Crystal  Space group  System  Theory  Remark  Result
Co1 Pd5  Cmmm, orthorhombic  (100) face, 5.7-Å-thick slab  PBEsol  -  mean nearest-neighbour distance 2.617 Å; z_max − z_min of the slab's atomic positions 3.906 Å; minimum distance between any two atoms 2.551 Å
O6 Sn1 Ta2  C2/m, monoclinic  (010) face, 7.7-Å-thick slab  mBEEF  -  E_vac − E_VBM 6.1 eV
As7 Mg4 P1  P1, triclinic  -  HSE06  -  volume per atom 26 A^3/atom
Ti2CuAl  P3m1  -  r2SCAN  -  a 2.842 Å; c-axis lattice parameter 17.64 Å
A15 Ta3Au  -  Y(Au), substituted fraction x = 1/8  r2SCAN  -  a 5.237 Å; ⟨d⟩ from the doped site to its 12 NNs 2.984 Å; relative change in mean atomic volume 1.524 %
Nb1 O4 W1  I4_1md, tetragonal  neutral Vac(W), 36-atom host supercell, chemical potentials taken from the elemental phases  PBEsol  -  defect formation enthalpy ΔH_f 1.0 eV
Pt3 Se10 Ti2  C2/m, monoclinic  -  rVV10  -  E_form -0.6 eV per atom
In2Se  P63/mmc  neutral In vacancy, 24-atom cell, In-rich  AM05  doubtful: it includes the strain energy of another functional's geometry  defect formation enthalpy ΔH_f 0.0 eV